Within r²SCAN, beta-TaNO [P21/c] (+1.6% biaxial strain in the (010) plane) is found to have a computed band gap of 2.30 eV. When unstrained TaNO (P21/c) is measured, the band gap is 2.5 eV.
KBaZrNbO6 [F-43m] (+1.6% biaxial strain in the (001) plane) was studied in GGA-PBEsol (remark: doubtful), where its hole mass (harmonic mean over directions) equals 1.413 m_e.
V2WMoS8 [P-6m2] (-1% biaxial strain in the (0001) plane) was studied in PBE+D3(BJ), where its magnetic moment equals 0.12 μB per atom.
B3Al2Sb5 [C2] was studied in GGA-PBEsol, where its hole mass (harmonic mean over directions) equals 0.180 m_e.
Pb2HfTiO6 [P4mm] (+0.75% biaxial strain in the (100) plane) was studied in GGA-PBE (remark: without LO-TO splitting), where its highest zone-center phonon equals 740 cm⁻¹.
Within GGA-PBE, LiOs2AgO6 [R32] (remark: doubtful: it includes the strain energy of another functional's geometry) is found to have a formation energy of -0.92 eV per atom.
NbGe2 [Pnma] was studied in MACE-MPA-0 (machine-learned potential), where its bulk modulus equals 163 GPa.
Within r²SCAN, SrCo2As2 [I4/mmm] is found to have a density of states within about 0.2 eV of the Fermi level of 0.557 states/eV per atom, a spin polarisation near the Fermi level of 21.48 % and a largest spin moment on one atom of 0.628 μB.
SiGe5N8 [I-4] (+1.5% biaxial strain in the (001) plane, other dimensions held) was studied in LAK (remark: doubtful), where its hole mass (harmonic mean over directions) equals 1.555 m_e.
Within rSCAN, CdMgSe2 [P3m1] is found to have a computed band gap of 1.91 eV.
Within SevenNet-l3i5 (machine-learned potential), VAu4 [I4/m] (-1.2% biaxial strain in the (110) plane) is found to have a volume of 17.3 Å³ per atom.
Within optB88-vdW, rutile SnO2 [P42/mnm] is found to have a lowest optical phonon at the zone centre (negative if imaginary) of 133.5 cm⁻¹.
InGaAs2 [Cm] was studied in HSE, where its computed band gap equals 0.44 eV. Measurements on Ga0.5In0.5As (alloy, F-43m) find a band gap of 0.81 eV.
Within PET-MAD-S 1.6 (machine-learned potential), CoNiGeSi [Pmc21] (-1.5% uniaxial strain along [100]) is found to have a volume of 12.3 Å³ per atom.
Within GLLB-SC, vacancy-ordered double perovskite Cs2ZrI6 is found to have a computed smallest direct gap of 3.099 eV.
Heusler LuCu2In [Fm-3m] was studied in r²SCAN (remark: without LO-TO splitting), where its highest zone-center phonon equals 162 cm⁻¹.